Calculations on I4KRb2Tl (P2/m, no. 10) with DD-r²SCANH yield a calculated lowest direct band-gap energy E_dir of 5.609 eV.
With HSE12s, we obtain for B2BaMgO5 (C2, no. 5) (biaxially strained by -0.5% in the (100) plane) a calculated lowest direct band-gap energy E_dir of 6.808 eV, a strain energy of 0.241 meV/atom and a mean in-plane stress (negative in compression) of -0.583 GPa.
With GGA-PBEsol, we obtain for Cd2SnGeP4 (I-4) (+2.4% biaxial strain in the (100) plane) a calculated lowest direct band-gap energy E_dir of 0.395 eV.
With HISS, we obtain for CdMgO3Zn (P-3m1, no. 164) a calculated lowest direct band-gap energy E_dir of 3.802 eV.
With MS-PBEl, we obtain for F5V (P4/n, no. 85) (at 3 GPa) a calculated lowest direct band-gap energy E_dir of 3.817 eV.
With HSE, we obtain for CdSe2TeZn2 (Cmc21, no. 36) a calculated lowest direct band-gap energy E_dir of 2.000 eV.
With RS-DDH+SOC, we obtain for Hf2O6PbSr (Imm2, no. 44) a calculated lowest direct band-gap energy E_dir of 4.777 eV.
Calculations on CsScTe2 (R3m, no. 160) with vdW-DF-C09 yield a calculated lowest direct band-gap energy E_dir of 1.207 eV.
Calculations on H2O6P2Zr (P-3m1, no. 164) with r²SCANh yield a calculated lowest direct band-gap energy E_dir of 5.899 eV.
In the lab, Hg0.8Cd0.2Te (alloy, F-43m) shows a band gap of 0.16 eV (298 K, optical absorption). With B3PW91, we obtain for CdHg4Te5 (I-4m2, no. 119) a calculated lowest direct band-gap energy E_dir of 0.221 eV.
Calculations on β-Ge3N4 (at 10 GPa) with DFT-LDA yield a calculated lowest direct band-gap energy E_dir of 2.732 eV.
Calculations on BaSr4O5 (C2/m) with TASK yield a calculated lowest direct band-gap energy E_dir of 4.519 eV.
With rev-vdW-DF2, we obtain for CaPbC4N4S4 (C2) a calculated lowest direct band-gap energy E_dir of 2.963 eV.
With HSE, we obtain for BaO4SnSr (Cmcm, no. 63) a calculated lowest direct band-gap energy E_dir of 4.493 eV.
Calculations on Cu2O4Zn (I41/amd, no. 141) with r²SCAN+D4 yield a calculated lowest direct band-gap energy E_dir of 0.805 eV.
With r²SCAN+rVV10, we obtain for AlGa3Mg2O8 (R3m, no. 160) (biaxially strained by -1.5% in the (0001) plane) a calculated lowest direct band-gap energy E_dir of 4.082 eV.